crystal  case  functional  remark  Voronoi spin population of the atom [electrons]
Si (elemental silicon)  gold interstitial, charge 0, spin 1/2, about Td symmetry, nucleus: Si with 4 Si at 2.35 to 2.44 Å and 1 Au at 2.77 Å, 2.77 Å from the atom with the most spin, mean of 6 alike  r2SCAN on HSE06 geometries  this charge is never the stable one; probably depends on the cell's size  0.012